Within PBE0-D3(BJ)/SMD//B3LYP-D4, the aqueous cleavage of the Al-O bond of Al(OH)2(H2O)-OAl(OH)2(H2O) (a cluster model of Al2O3) by H2SO4 (3 further explicit waters, etchant at 1 mol/L, its parts already together, a path on which the metal first binds the new group) (remark: this method missed its lab check; includes the metal's uptake of water; the metal may hold too few waters; forms with a further bridge, which can be much lower, were left out) is found to have a free energy of the pre-reaction complex with respect to the isolated reactants at 25 °C of -41.8 kJ/mol, a Gibbs free energy of the intermediate (bond intact, new non-water ligand on the metal) relative to the separated reactants at 25 °C of -93.5 kJ/mol, a G(TS2) − ΣG(isolated reactants) for Al–O bond breaking with 2 H transfers at 25 °C of -31.9 kJ/mol and a ΔG(separated reactants → product complex) at 25 °C of -55.0 kJ/mol.

OH⁻ attack on the phosphosilicate glass (PSG) model cluster SiF3-OPO(OH)2 in water with rupture of the Si–O bond (3 extra explicit H2O, [etchant] = 1 M, associative pathway) was studied in PBE0-D3(BJ)/SMD//B3LYP-D4 (remark: this method missed its lab check), where its free energy of the pre-reaction complex with respect to the isolated reactants at 25 °C equals -91.3 kJ/mol, its Gibbs free energy of the first transition state (Si-O bond formation and H transfer) relative to the separated reactants at 25 °C equals -81.4 kJ/mol, its free energy of the adduct intermediate relative to the isolated reactants at 25 °C equals -129.7 kJ/mol, its Gibbs free energy of TS2 (Si–O bond cleavage) relative to the separated reactants at 25 °C equals -103.9 kJ/mol and its ΔG(separated reactants → product complex) at 25 °C equals -128.7 kJ/mol.

the aqueous cleavage of the Sc-N bond of Sc(OH)2(H2O)-NHSc(OH)2(H2O) (a cluster model of ScN) by H2O2 (keeping its O-O bond) (3 additional explicit water molecules, 1 M etchant, pathway in which the metal first binds the incoming group) was studied in LC-ωPBE-D3(BJ)/SMD//B3LYP-D4 (remark: this method missed its lab check; includes the metal's uptake of water; the metal may hold too few waters; forms with a further bridge, which can be much lower, were left out), where its free energy of the pre-reaction complex with respect to the isolated reactants at 25 °C equals -41.2 kJ/mol, its activation free energy from the separated reactants to the first transition state (Sc–O bond formation) at 25 °C equals -35.9 kJ/mol, its relative free energy ΔG of IM1 at 25 °C (bond still intact, new ligand other than water at the metal centre, separated reactants taken as zero) equals -52.7 kJ/mol, its Gibbs energy ΔG of transition state 2 (transfer of hydrogen) relative to the infinitely separated reactants at 25 °C equals -50.7 kJ/mol, its G_rel of intermediate 2 after coordination of a new non-water ligand to the metal and before bond cleavage (25 °C, reference: separated reactants) equals -63.0 kJ/mol and its Gibbs free energy of TS3 (Sc-N bond cleavage and H transfer) relative to the separated reactants at 25 °C equals -5.0 kJ/mol.

Within PBE0-D3(BJ)/SMD//B3LYP-D4, the aqueous cleavage of the Si-C bond of Si(OH)3-CH2NH2 (a cluster model of a low-k film, as made or after a plasma) by OH⁻ (3 extra explicit H2O, [etchant] = 1 M, associative pathway) (remark: this method missed its lab check) is found to have a free energy of the pre-reaction complex with respect to the isolated reactants at 25 °C of -15.5 kJ/mol, an activation free energy from the separated reactants to the first transition state (Si–O bond formation) at 25 °C of 70.4 kJ/mol, a free energy of the adduct intermediate relative to the isolated reactants at 25 °C of 43.7 kJ/mol, a Gibbs free energy of TS2 (Si–C bond cleavage with H transfer) relative to the separated reactants at 25 °C of 93.5 kJ/mol and a ΔG(separated reactants → product complex) at 25 °C of -122.3 kJ/mol.

Within ωB97M-V/SMD//B3LYP-D4, the aqueous oxidation of the Si-Si bond of Si(OSiH3)(SiH3)2-SiH3 (a cluster model of silicon under its native oxide) by H2O2 (3 further explicit waters, etchant at 1 mol/L, multistep oxidation) (remark: this method missed its lab check) is found to have a free energy of the pre-reaction complex with respect to the isolated reactants at 25 °C of 30.3 kJ/mol, a free energy of the adduct intermediate relative to the isolated reactants at 25 °C of 84.0 kJ/mol, a Gibbs free energy of TS2 (Si–O formation, Si–Si and O–O cleavage, H transfer) relative to the separated reactants at 25 °C of 109.9 kJ/mol and a ΔG(separated reactants → product complex) at 25 °C of -489.6 kJ/mol.

Within PBE0-D3(BJ)/SMD//B3LYP-D4, the aqueous cleavage of the Si-H bond of Si(OSiH3)(SiH3)2-H (a cluster model of silicon's native oxide) by OH⁻ (3 further explicit waters, etchant at 1 mol/L, associative path) (remark: this method missed its lab check) is found to have a free energy of the pre-reaction complex with respect to the isolated reactants at 25 °C of 36.8 kJ/mol, a free energy of the adduct intermediate relative to the isolated reactants at 25 °C of 15.9 kJ/mol, a Gibbs energy ΔG of the second TS (silicon–hydrogen bond cleavage and 2 hydrogen transfers) relative to the separate reactants at 25 °C of 34.9 kJ/mol and a ΔG(separated reactants → product complex) at 25 °C of -81.4 kJ/mol.

Within ωB97M-V/SMD//B3LYP-D4, neutral aqueous hydrolysis of SiH2(OH)–Ge(SiH3)3 (a cluster mimicking SiGe) at the Si–Ge bond (extra explicit H2O: 3, medium: pure water, mechanism: associative) (remark: this method missed its lab check) is found to have a free energy of the pre-reaction complex with respect to the isolated reactants at 25 °C of 15.2 kJ/mol, a G_rel of the 1st intermediate (adduct, T = 25 °C, referenced to separated reactants) of 47.6 kJ/mol, a G_rel of transition state 2 (H transfer and Si–Ge bond rupture, 25 °C, zero at the isolated reactants) of 55.1 kJ/mol, a ΔG(separated reactants → Int2) at 25 °C, with the bond cleaved and a new substituent on the central atom of 35.1 kJ/mol, a Gibbs free energy of TS3 (H transfer) relative to the separated reactants at 25 °C of 41.6 kJ/mol and a ΔG(separated reactants → product complex) at 25 °C of -60.3 kJ/mol.

H3O⁺-mediated Ge–Si bond hydrolysis in GeH2(SiH3)–SiH3 (SiGe cluster model) in aqueous solution (direct reaction in 1 M etchant without forming an adduct, 3 extra explicit solvent waters) was studied in ωB97M-V/C-PCM//B3LYP-D4 (remark: this method missed its lab check), where its free energy of the pre-reaction complex with respect to the isolated reactants at 25 °C equals 45.4 kJ/mol, its transition-state free energy at 25 °C for germanium–oxygen bond formation, germanium–silicon bond cleavage and 2 hydrogen transfers, referenced to infinitely separated reactants equals 207.7 kJ/mol and its ΔG(separated reactants → product complex) at 25 °C equals 44.2 kJ/mol.